| Compound | Symmetry | System | Theory | Remark | Energy of substitution [eV] |
|---|---|---|---|---|---|
| TaMoS3Te | #10 | W_Mo, 1/4 substitution | rVV10 | - | 0.33 |
| Fe3Al4 | #139 | Os_Fe (9-fold site), 1/15 substitution | r²SCAN | doubtful: it includes the strain energy of another functional's geometry | -0.32 |